Computed values

Crystal & Space group & System & Method & Remark & Formation energy E$_f$ [eV] \\
\hline
MgFeCr3AlO8 & R3m & neutral H interstitial, 28-atom cell, from the pure elements & r2SCAN & not the ground state; doubtful: the run may have ended in a false, metastable or unconverged electronic or spin state & 1.84 \\
ordered Cd$_{0.125}$Hg$_{0.375}$Zn$_{0.5}$Te & Pmm2 & neutral zinc vacancy (site 1 of 3), vs. pure elements, 32 atoms/cell & HSE06 & doubtful: it includes the strain energy of another functional's geometry & 3.02 \\
CaCuAs & I41md & neutral As-on-Cu antisite, 30-atom cell, from the pure elements & LDA & doubtful: it includes the strain energy of another functional's geometry & 0.19 \\
BaSr$_2$Zn & C2/m & neutral zinc vacancy, vs. pure elements, 32 atoms/cell & PBEsol & - & 0.66 \\
Hf$_3$TaS$_7$Se & P3m1 & neutral hafnium vacancy (site 3 of 3), vs. pure elements, 36 atoms/cell & PET-OMAD-S (machine-learned potential) & doubtful: it includes the strain energy of another functional's geometry & 6.91 \\
Cs$_3$PS$_3$ & R3m & neutral cesium vacancy, vs. pure elements, 28 atoms/cell & r2SCAN+rVV10 & - & 2.74 \\
AgCuTl2Cl6 & I4/mmm & neutral Tl-on-Cl antisite (site 2 of 2), 30-atom cell, from the pure elements & PET-MAD-S 1.6 (machine-learned potential) & doubtful: the cell's symmetry or starting geometry may have kept it from a lower structure & -0.15 \\
ordered Ta$_{0.25}$Nb$_{0.75}$C & Pm$\bar{3}$m & neutral carbon vacancy (next to 4 Nb and 2 Ta), vs. pure elements, 32 atoms/cell & SevenNet-0 (machine-learned potential) & - & 0.26 \\
ordered In$_{0.125}$Ga$_{0.75}$Al$_{0.125}$N & F$\bar{4}$3m & neutral gallium vacancy, vs. pure elements, 32 atoms/cell & PBEsol & - & 7.34 \\
HfZr$_3$CN$_3$ & P4mm & neutral carbon vacancy, vs. pure elements, 32 atoms/cell & r2SCAN+SOC & doubtful: it includes the strain energy of another functional's geometry & 1.84 \\
HfPt$_3$Se$_8$ & P$\bar{3}$m1 & neutral selenium vacancy (site 4 of 4), vs. pure elements, 36 atoms/cell & SevenNet-l3i5 (machine-learned potential) & doubtful: it includes the strain energy of another functional's geometry & 0.93 \\
Ti$_3$FeAl$_3$Si$_2$ & P31m & neutral silicon vacancy, vs. pure elements, 27 atoms/cell & BEEF-vdW & doubtful: it includes the strain energy of another functional's geometry & 2.07 \\
LaSnSe & I4/mmm & neutral tin self-interstitial, vs. pure elements, 30 atoms/cell & PBEsol & doubtful & 0.20 \\
RhPd8 & I4/mmm & neutral H interstitial, 27-atom cell, Rh-rich & SCAN+rVV10 & doubtful: it includes the strain energy of another functional's geometry & -0.11 \\
CaLaN$_4$ & C2 & neutral nitrogen self-interstitial, vs. pure elements, 24 atoms/cell & r2SCAN & - & 1.80 \\
SrIr$_2$Zn & R$\bar{3}$m & neutral iridium vacancy, vs. pure elements, 32 atoms/cell & HSE06 & doubtful: it includes the strain energy of another functional's geometry & 0.89 \\
Al$_3$N$_2$As & P3m1 & neutral nitrogen vacancy (site 1 of 4), vs. pure elements, 48 atoms/cell & HSE06 & doubtful: it includes the strain energy of another functional's geometry & 3.56 \\
PtPd$_3$Se$_8$ & C2/m & neutral palladium vacancy (site 2 of 2), vs. pure elements, 36 atoms/cell & LDA & doubtful: it includes the strain energy of another functional's geometry & 2.17 \\
Hg$_2$Zn$_5$Se$_2$Te$_5$ & P1 & neutral selenium vacancy (next to 1 Hg and 3 Zn), vs. pure elements, 28 atoms/cell & LDA & doubtful: it includes the strain energy of another functional's geometry & 2.91 \\
Ta3MoZn8 & P3m1 & neutral Zn vacancy (site 3 of 4), 36-atom cell, from the pure elements & PET-MAD-S 1.6 (machine-learned potential) & - & 1.63 \\
AgTl$_3$Te$_2$ & P2$_1$/c & neutral thallium antisite on the silver site, vs. pure elements, 24 atoms/cell & r2SCAN & - & 0.25 \\
SrLa2Rh9 & R-3m & neutral Rh vacancy (site 1 of 3), 36-atom cell, from the pure elements & PET-OMAD-S (machine-learned potential) & - & 1.21 \\
Pt4SSe5Te2 & Pm & neutral Te vacancy (site 2 of 2), 24-atom cell, from the pure elements & OFR2 & doubtful: it includes the strain energy of another functional's geometry & 1.95 \\
HgCr$_2$O$_4$ & I4$_1$/amd & neutral mercury vacancy, vs. pure elements, 28 atoms/cell & PBEsol & - & 0.38 \\
Fe$_5$Sb$_4$ & I4/m & neutral antimony vacancy, Fe-rich limit, 27-atom supercell & PBEsol & - & 2.44 \\
NaAgO & Cmme & neutral sodium vacancy, vs. pure elements, 24 atoms/cell & r2SCAN & - & 2.82 \\
Rh$_2$CuAl & P4/mmm & neutral copper antisite on the aluminum site, vs. pure elements, 32 atoms/cell & HSE06 & doubtful: it includes the strain energy of another functional's geometry & 3.19 \\
RbTlS & C2/m & neutral rubidium vacancy, vs. pure elements, 36 atoms/cell & vdW-DF3-opt2 & doubtful: it includes the strain energy of another functional's geometry & 2.55 \\
YAgAl$_2$ & C2/m & neutral yttrium vacancy (20-fold site), vs. pure elements, 36 atoms/cell & r2SCAN & - & 3.23 \\
La2Rh3Ge & P63/mmc & neutral Ge vacancy, 36-atom cell, from the pure elements & HSE06 & doubtful: it includes the strain energy of another functional's geometry & 2.56 \\
Cs$_3$ReO$_5$ & Cmcm & neutral oxygen vacancy (site 2 of 3), vs. pure elements, 36 atoms/cell & N12 & doubtful: it includes the strain energy of another functional's geometry & 3.09 \\
SnZnSe2 & Pmmn & neutral Se vacancy (4-fold site), 32-atom cell, from the pure elements & vdW-DF-C09 & doubtful: it includes the strain energy of another functional's geometry & 2.99 \\